Computed values

r²SCAN gives a Zn-on-In substitution in a sheet of GaInTe₂ (1/9 substitution) an energy of substitution of 0.8 eV.

r²SCAN predicts that AsSc₃Se₂ (space group C2/m) has an incompressibility of 87 GPa.

SG4 gives SeTeTi₆ (space group Pm-3) an average volume per atom of 16 Å³ per atom.

PBEsol predicts that the GeSc₂Te₄ (1 0 0) surface (space group I-4m2) (slab thickness = 14.6 Å) has a VBM depth below vacuum of 4.8 eV.

r²SCAN predicts that a Bi-on-Cd substitution (site 3 of 3) in Cd₅MgTe₆ (space group P2) (1/10 substitution) (remark: doubtful) has a total spin magnetic moment of the cell of 0.250 Bohr magnetons and a largest single-site spin moment (m_max) of 0.080 Bohr magnetons.

LDA gives a neutral vacancy on the As sublattice in AsFO (space group P2₁) (36-atom supercell, referenced to the pure elements) a formation energy E_f of 5.0 eV.

HSEsol predicts that the HKSe₃ (0 0 1) surface (space group P-1) (slab thickness = 6.3 Å) has a calculated energy band gap of 2.3 eV.

HISS predicts that the AgAu₂RhSc₄ (10-10) surface (space group R-3m) (slab thickness = 5.4 Å) has an electronic DOS in a window of about ±0.2 eV centered on the Fermi energy of 0.518 states/eV per atom.

r²SCAN gives the (010) surface of In2Ga2STe5 (space group Cm) (4.2 Å film) a surface formation energy of 0.2 J m⁻².

TM gives Ba4PbAt4 (space group C2/m) (remark: doubtful: it includes the strain energy of another functional's geometry) a formation energy from the elements of -1.4 eV per atom.

r²SCAN gives Ge₄N₃Sc₁₀ (space group I4/mmm) an electronic DOS in a window of about ±0.4 eV centered on the Fermi energy of 0.585 states/eV per atom.

GW (G0W0 from r²SCAN) gives the AlGaSb₂ (1 0 0) surface (space group Pmn2₁) (slab thickness = 4.3 Å) a calculated smallest direct gap of 2.731 eV.

r²SCAN gives MnRh5Cu2 (space group I4/mmm) (remark: doubtful) an average volume per atom of 13 Å³ per atom.

MVS gives the (100) surface of Ca3Ir2B (space group C2/c) (13.4 Å film) a work function of 2.9 eV.

MS-B86bl gives neutral Ag on the Au site in AgAu₂Pd₅ (space group Pbam) (32-atom supercell, referenced to the pure elements) (remark: doubtful: it includes the strain energy of another functional's geometry) a formation energy E_f of 0.2 eV.

HSE06 gives AgGe₂La₂Pd (space group P-6m2) an electronic DOS in a window of about ±0.4 eV centered on the Fermi energy of 0.406 states/eV per atom.

MS1 gives the Ir₆Ti₅V (0 0 1) surface (space group Immm) (slab thickness = 18.2 Å) an electronic DOS in a window of about ±0.2 eV centered on the Fermi energy of 0.749 states/eV per atom.

BEEF-vdW gives a Zn-on-Cu substitution (site 2 of 3) in Al₆Co₂Cu₃Ni (space group Cm) (1/9 substitution) (remark: doubtful: it includes the strain energy of another functional's geometry) an energy of substitution of 0.8 eV.

LAK gives AsHfPTi (space group P-6m2) (remark: doubtful: it includes the strain energy of another functional's geometry) a formation energy from the elements of -1.2 eV per atom.

r²SCAN gives Cu4Hg2SnPbSe8 (space group Imm2) an electronic DOS in a window of about ±0.4 eV centered on the Fermi energy of 0.388 states/eV per atom and an energy of mixing ΔE_mix (reference states: Cu₂HgSnSe₄ and Cu₂HgPbSe₄, both in space group Amm2) of -3.044 meV per atom.

PBEsol predicts that a neutral K vacancy in KNaMg2Bi2 (space group P4mm) (24-atom cell, from the pure elements) has a formation energy E_f of 1.8 eV.

r²SCAN gives a Mn-on-Mo substitution in MoO₅V (space group P4/n) (1/4 substitution) an electronic DOS in a window of about ±0.4 eV centered on the Fermi energy of 0.144 states/eV per atom, a spin polarization near EF of -38.28 %, a total spin magnetic moment of the cell of 3 Bohr magnetons and a largest single-site spin moment (m_max) of 2.977 Bohr magnetons.

HSE06 predicts that Mo₆NbTaTi (space group Fmm2) has a calculated energy band gap of 0.0 eV.

HSE06 gives the As₂Sr₃ (0 1 0) surface (space group Immm) (slab thickness = 8.9 Å) a calculated smallest direct gap of 0.707 eV.

HSE06 gives a (11-20) film of MnCuGa (about 8 Å thick, with Ni for the outermost Cu) an electronic DOS in a window of about ±0.2 eV centered on the Fermi energy of 0.273 states/eV per atom, a spin polarization near EF of -19.11 % and a largest single-site spin moment (m_max) of 4.219 Bohr magnetons.

HSE03 predicts that P₄Rh₄S₃Se (space group R3) has a photon energy at which the absorption coefficient reaches 10 μm⁻¹ of 2.370 eV, a R(589 nm) of 43.14 %, a refractive index n (λ = 589 nm) of 4.827, a 589 nm extinction coefficient of 0.034, a refractive index n (λ = 193 nm) of 2.083 and a 193 nm extinction coefficient of 2.376.

PBEsol predicts that the Ga₂N₅Sc₃ (0 1 0) surface (space group Immm) (slab thickness = 6.7 Å) has a VBM depth below vacuum of 4.2 eV.

r²SCAN predicts that a neutral Ba vacancy in BaAgInP2 (space group C2/m) (30-atom cell, from the pure elements) has a formation energy E_f of 4.1 eV.

r²SCAN+rVV10 predicts that the As₂FeRhSr (1 0 0) surface (space group I-4m2) (slab thickness = 4.0 Å) (remark: doubtful) has an electronic DOS in a window of about ±0.2 eV centered on the Fermi energy of 0.580 states/eV per atom and a spin polarization near EF of -34.35 %.

optB88-vdW gives the AuIr₂Si₂ (1 0 1) surface (space group I4/mmm) (slab thickness = 10.4 Å) an electronic DOS in a window of about ±0.2 eV centered on the Fermi energy of 0.275 states/eV per atom.

rev-vdW-DF2 predicts that a Rh-on-Nb substitution in IrNb (space group P4/mmm) (6.25% Rh substitution) has an electronic DOS in a window of about ±0.4 eV centered on the Fermi energy of 0.764 states/eV per atom.

r²SCAN predicts that neutral interstitial N in C₃Nb₂Y₂ (space group P-1) (cell size N_atoms = 35) has a max. displacement of host atoms of 0.089 Å.